{"compound": "Ru5Rh7", "space_group": "P2/m", "system": "Au_Rh (next to 5 Rh and 7 Ru), sublattice concentration 1/14", "method": "r2SCAN meta-GGA", "density of states within about 0.4 eV of the Fermi energy [states/eV per atom]": 1.043}
{"compound": "Ca6Pd2Ge", "space_group": "P31m", "system": "neutral Ca-on-Pd antisite, 27-atom cell", "method": "HSE06 hybrid DFT", "density of states within about 0.4 eV of the Fermi energy [states/eV per atom]": 0.472}
{"compound": "Zr3AlN", "space_group": "Cmcm", "method": "SOGGA", "density of states within about 0.4 eV of the Fermi energy [states/eV per atom]": 0.605}
{"compound": "Ca2Ni3AgSb4", "space_group": "P-4m2", "system": "Au substituting for Ag, 1 in 4", "method": "r2SCAN+SOC", "density of states within about 0.4 eV of the Fermi energy [states/eV per atom]": 0.461}
{"compound": "RuO2", "space_group": "P42/mnm", "system": "N substituting for O, 25% N", "method": "DFT-LDA", "density of states within about 0.4 eV of the Fermi energy [states/eV per atom]": 0.783}
{"compound": "Heusler Co2MnGa", "method": "AM05", "density of states within about 0.4 eV of the Fermi energy [states/eV per atom]": 0.752, "spin polarization near EF [%]": 56.77, "maximum spin magnetic moment on a single atom [μB]": 2.678, "lab value": "ordered moment 3 μB (L21, for Mn)"}
{"compound": "L12 FePd3", "space_group": "Pm-3m", "system": "Ag substituting for Fe, 1 in 8", "method": "DFT (PBEsol)", "density of states within about 0.4 eV of the Fermi energy [states/eV per atom]": 0.933, "spin polarization near EF [%]": -39.60, "maximum spin magnetic moment on a single atom [μB]": 3.310}
{"compound": "YGe", "space_group": "C2/c", "system": "neutral C_i, 32 atoms/cell", "method": "r2SCAN meta-GGA", "density of states within about 0.4 eV of the Fermi energy [states/eV per atom]": 0.515}
{"compound": "CrMn2Al", "space_group": "P4/mmm", "system": "Ga_Al, 25% Ga doping", "method": "DFT-LDA", "remark": "doubtful: the run may have ended in a false, metastable or unconverged electronic or spin state", "density of states within about 0.4 eV of the Fermi energy [states/eV per atom]": 1.613, "total magnetization of the cell [μB]": 0.000, "maximum spin magnetic moment on a single atom [μB]": 0.000}
{"compound": "La5As4Sb", "space_group": "Immm", "system": "neutral Sb vacancy, 50-atom cell", "method": "r2SCAN meta-GGA", "density of states within about 0.4 eV of the Fermi energy [states/eV per atom]": 0.201}
{"compound": "Pt2SSeTe2", "space_group": "P-3m1", "method": "DFT-LDA", "density of states within about 0.4 eV of the Fermi energy [states/eV per atom]": 0.407}
{"compound": "Ba2CaMg3", "space_group": "P4/mmm", "method": "HISS", "density of states within about 0.4 eV of the Fermi energy [states/eV per atom]": 0.763}
{"compound": "Mo3VS5Se3", "space_group": "P3m1", "system": "neutral Vac_Mo (site 1 of 3), 36 atoms/cell", "method": "r2SCAN+D3(BJ)", "density of states within about 0.4 eV of the Fermi energy [states/eV per atom]": 0.266, "spin polarization near EF [%]": -16.35, "total magnetization of the cell [μB]": 2.864, "maximum spin magnetic moment on a single atom [μB]": 0.957}
{"compound": "La3Ru2Sn7", "space_group": "P2/m", "system": "neutral La_i, 24 atoms/cell", "method": "HSE06 hybrid DFT", "density of states within about 0.4 eV of the Fermi energy [states/eV per atom]": 0.432}
{"compound": "Pb4Sb2O", "space_group": "I4mm", "method": "TM", "density of states within about 0.4 eV of the Fermi energy [states/eV per atom]": 0.220}
{"compound": "Lu4Rh7Ge6", "space_group": "Im-3m", "system": "neutral V_Rh (6-fold site), 34 atoms/cell", "method": "DFT (PBEsol)", "density of states within about 0.4 eV of the Fermi energy [states/eV per atom]": 0.484}